{"formula": "AgAlO2", "sg": "Pna21", "case": "+3% uniaxial strain along [001]", "xc": "evGW@r²SCAN", "calculated Eg^dir [eV]": 3.357}
{"formula": "orthorhombic CsIn3Br4", "sg": "Cmmm", "case": "cell parameters taken from TlIn3Br4", "xc": "LDA", "calculated Eg^dir [eV]": 1.439}
{"formula": "SiTe2", "sg": "I-42d", "case": "+1.6% uniaxial strain along [001]", "xc": "PBEsol", "cell volume per atom [A^3/atom]": 32.3}
{"formula": "rhombohedral NaRhSe2", "sg": "R-3m", "xc": "PBEsol", "cell volume per atom [A^3/atom]": 20.1}